Computed values

[PBEsol] wurtzite-type Zn₀.₆₇Mg₀.₃₃O with calcium substituted on 4.17% of the cation sites, cell and ions relaxed to zero stress, single Zn₃₀Mg₁₆Ca₂O₄₈ SQS cell (remark: not checked against measurements): electromechanical coupling coefficient k_t² = 13.4 %
[PBEsol] α-cristobalite SiO2(101) with 4.9 NH2 per nm², band of the C-C stretch of CH3 bonded to C (mixed with the N-C stretch of CH3 bonded to N; 2 modes per cell) at the reacting site after the step N-H* + Hf(NEtMe)4 → N-Hf(NEtMe)3* + HNEtMe, 1.6 nm² cell (remark: not checked against measurements; one of several forms of this termination; the product may have lower forms): infrared band strength per cell for out-of-plane polarisation = 36 km/mol
[transition-state theory on ωB97M(2)//PBE0-D3(BJ) with Lindemann falloff] gas-phase reaction Pt(MeCp)(CH3)3 → Pt(MeCp)(CH3) + C2H6 (remark: the same calculation in ωB97M-V missed its lab check on main-group rates): log10(k/s⁻¹) at 300 °C and 100 Pa N₂ = -5.4
[G0W0 from r²SCAN + r²SCAN relaxation energies] cubic yttrium sesquioxide, point defect N_O (remark: the host's gap may be too narrow; not converged with the cell's size; not checked against measurements): transition level ε(0/-) measured from the VBM = 2.72 eV
[transition-state theory on ωB97M(2)//PBE0-D3(BJ)] gas-phase reaction Ga(OtBu)3 → Ga(OH)(OtBu)2 + Me2C=CH2 (remark: not checked against measurements): log10(k∞/s⁻¹) at 200 °C = -12.7, log10(k∞/s⁻¹) at 300 °C = -7.9, log10(k∞/s⁻¹) at 400 °C = -4.5
[HSE06 on r²SCAN geometries] Ga₂O₃ (amorphous), Ga atom (with a share of the trapped electrons; neighbours O at 1.81, 1.91 and 1.96 Å; nearest metal Ga at 2.48 Å; 1.55 Å from the defect) at an O vacancy (charge 0; the missing O was bonded to 4 Ga; nearest metals Ga at 1.5 Å, Ga at 1.8 Å, Ga at 2.3 Å, Ga at 2.3 Å and Ga at 3.4 Å) (remark: such values missed their lab check; a learned potential made the glass): ⁷¹Ga quadrupolar coupling constant C_Q = -34.6 MHz, quadrupole asymmetry parameter η = 0.27
[r2SCAN] amorphous InZnO_x (In/Zn = 2/1), O atom (bonded to 4 In; 3.12 Å from the defect) at an O vacancy (charge +2; the missing O was bonded to 3 In and 1 Zn; nearest metals Zn at 1.9 Å, In at 2.3 Å, In at 2.6 Å, In at 2.7 Å and In at 3.2 Å) (remark: such values missed their lab check; a learned potential made the glass): ¹⁷O quadrupolar coupling constant C_Q = -1.66 MHz, quadrupole asymmetry parameter η = 0.33
[r2SCAN] diamond cubic Si (space group Fd-3m), interstitial C next to interstitial H, charge 0, C1 symmetry, local vibrational mode: the 6th highest of 7: normalised kinetic energy distribution (KED) weight of the Si atom contributing 3rd most to the mode out of 3 nearby = 0.03
[scalar-relativistic MP2] Cs + Os system (two neutral atoms in free space), lowest-energy state found, zero impact parameter, as a function of c.m. collision energy (remark: not checked against measurements; less sure, as one determinant describes the pair poorly): turning-point distance for a collision energy of 300 eV = 1.024 angstrom
[r²SCAN+rVV10] Y–Ti co-doped polar o-phase Hf₀.₅Zr₀.₅O₂ (Pca2_1) with Y on 6.25% and Ti on 3.12% of cation sites, compensated by vacancies on 1.56% of O sites, stress-free, one Zr₁₅Hf₁₄Y₂TiO₆₃ SQS, monodomain, 1 = long axis, 3 = polarization direction with fluorite as the nonpolar reference (remark: not checked against measurements): d33 = -1.8 pm/V, d31 = -2.3 pm/V, d32 = -2.3 pm/V, d15 = -2.0 pm/V, d24 = 8.9 pm/V, effective d33,f of a film clamped by its substrate, along c = -3.24 pm/V
[HISS] oxygen vacancy (V_O) close to the interface between amorphous HfO₂ and amorphous In₃GaZn₂O₈, at a depth of 2.5 Å in amorphous In₃GaZn₂O₈ from interface 1, with 3 In and 1 Zn nearest neighbors (remark: one site in one model; a metastable level in HSE06; the glass itself may hold the carrier; the same calculation in HSE06 missed its lab check): +1/0 trap level above the valence band edge of amorphous In₃GaZn₂O₈ = 2.69 eV
[ωB97M-V//ωB97X-D3(BJ)] gas-phase dissociative ionization e⁻ + GaH3(SMe2) → GaH3⁺ (as loosely held pieces) + Me2S + 2 e⁻ (remark: not checked against measurements): reaction threshold energy from thermochemistry at 0 K = 10.96 eV